Formula & Space group & System & Theory & Remark & Highest zone-center phonon [cm⁻¹] \\
\hline
Au3 Cu5 & Cmmm & biaxial ε∥ = -1.2%, (001) plane & MACE-MPA-0 (machine-learned potential) & without LO-TO splitting & 201 \\
Ca1 O1 Te1 Zn1 & P6_3mc & - & PET-OMAD-S (machine-learned potential) & without LO-TO splitting & 561 \\